Calculated properties

Within ωB97X-D3(BJ), gaseous GaCl2(OH2) (name: aquadichlorogallium) is found to have a Ga-Cl distance (center to ligand) of 2.193 Å, a Ga-O distance of 2.172 Å, a Cl-Ga-Cl angle of 115 degrees and a Cl-Ga-O angle of 91 degrees.
Within PBE0-D3(BJ), gaseous GaCl2(NH2) is found to have a Ga-Cl distance (centre to ligand) of 2.115 Å, a Ga-N distance (centre to ligand) of 1.783 Å, an intrinsic atomic orbital charge on the central Ga of 0.92 e and a Bader charge on the central Ga of 1.65 e.
gaseous GaClBr⁻ (singlet, anion of: bromochlorogallium) was studied in ωB97X-D3(BJ), where its Ga-Cl distance equals 2.351 Å, its Ga-Br distance equals 2.535 Å and its Br-Ga-Cl angle equals 98 degrees.
Within ωB97X-D3(BJ), gaseous GaCl(OEt)⁻ (singlet, anion of: chloro(ethoxo)gallium) is found to have a Ga-Cl distance of 2.433 Å, a Ga-O distance of 1.884 Å and a Cl-Ga-O angle of 98 degrees.
gaseous GaCl3(PH3) (name: trichloro(phosphine)gallium) was studied in ωB97X-D3(BJ), where its Ga-Cl distance (center to ligand) equals 2.149 Å, its Ga-P distance equals 2.454 Å, its Cl-Ga-Cl angle equals 117 degrees and its Cl-Ga-P angle equals 100 degrees.
gaseous GaCl2(NSi2H6) (name: dichloro(disilylamido)gallium) was studied in ωB97X-D3(BJ), where its Ga-Cl distance (center to ligand) equals 2.122 Å, its Ga-N distance equals 1.810 Å, its Cl-Ga-Cl angle equals 119 degrees, its smallest Cl-Ga-N angle equals 117 degrees and its largest Cl-Ga-N angle equals 124 degrees.
Within ωB97X-D3(BJ), gaseous GaCl3(C2H4) (name: trichloro(ethylene)gallium) is found to have a Ga-Cl distance (center to ligand) of 2.137 Å, a Ga-C distance (center to ligand) of 2.566 Å, a smallest C2H4-Ga-Cl angle of 96 degrees, a largest C2H4-Ga-Cl angle of 101 degrees, a smallest Cl-Ga-Cl angle of 117 degrees and a largest Cl-Ga-Cl angle of 118 degrees.
Within ωB97X-D3(BJ), gaseous GaCl(NH2)2⁺ (doublet, cation of: diamidochlorogallium) is found to have a Ga-Cl distance of 2.070 Å, a shortest Ga-N distance (center to ligand) of 1.766 Å, a longest Ga-N distance (center to ligand) of 2.013 Å, a smallest Cl-Ga-N angle of 107 degrees, a largest Cl-Ga-N angle of 143 degrees and a N-Ga-N angle of 110 degrees.
gaseous GaCl2(NHMe) was studied in PBE0-D3(BJ), where its Ga-Cl distance (centre to ligand) equals 2.116 Å, its Ga-N distance (centre to ligand) equals 1.781 Å, its intrinsic atomic orbital charge on the central Ga equals 0.89 e and its Bader charge on the central Ga equals 1.63 e.
Within ωB97X-D3(BJ), gaseous GaCl2(StBu) (name: (tert-butanethiolato)dichlorogallium) is found to have a Ga-Cl distance (center to ligand) of 2.125 Å, a Ga-S distance of 2.154 Å, a Cl-Ga-Cl angle of 115 degrees, a smallest Cl-Ga-S angle of 117 degrees and a largest Cl-Ga-S angle of 128 degrees.
Within PBE0-D3(BJ), gaseous GaCl2(Me-amd) (Me-amd: N,N'-dimethylacetamidinato) is found to have a Ga-Cl distance (centre to ligand) of 2.142 Å, a shortest Ga-N distance (centre to ligand) of 1.962 Å, a longest Ga-N distance (centre to ligand) of 1.965 Å, an intrinsic atomic orbital charge on the central Ga of 0.87 e and a Bader charge on the central Ga of 1.71 e.
Within ωB97X-D3(BJ), gaseous GaCl2(OPh)⁻ (doublet, anion of: dichloro(phenoxo)gallium) is found to have a Ga-Cl distance (center to ligand) of 2.252 Å, a Ga-O distance of 1.879 Å, a Cl-Ga-Cl angle of 108 degrees and a Cl-Ga-O angle of 107 degrees.
Within ωB97X-D3(BJ), gaseous GaCl3(NCMe) (name: (acetonitrile)trichlorogallium) is found to have a Ga-Cl distance (center to ligand) of 2.144 Å, a Ga-N distance of 2.072 Å, a Cl-Ga-Cl angle of 117 degrees and a Cl-Ga-N angle of 101 degrees.
Within ωB97X-D3(BJ), gaseous GaCl2(OtBu)⁺ (doublet, cation of: (tert-butoxo)dichlorogallium) is found to have a Ga-Cl distance (center to ligand) of 2.068 Å, a Ga-O distance of 1.911 Å, a Cl-Ga-Cl angle of 139 degrees, a smallest Cl-Ga-O angle of 110 degrees and a largest Cl-Ga-O angle of 112 degrees.
gaseous GaCl(OEt)⁺ (singlet, cation of: chloro(ethoxo)gallium) was studied in ωB97X-D3(BJ), where its Ga-Cl distance equals 2.025 Å, its Ga-O distance equals 1.705 Å and its Cl-Ga-O angle equals 173 degrees.
Within ωB97X-D3(BJ), gaseous GaCl2(OMe)⁺ (doublet, cation of: dichloro(methoxo)gallium) is found to have a Ga-Cl distance (center to ligand) of 2.053 Å, a Ga-O distance of 1.978 Å, a Cl-Ga-Cl angle of 147 degrees, a smallest Cl-Ga-O angle of 106 degrees and a largest Cl-Ga-O angle of 108 degrees.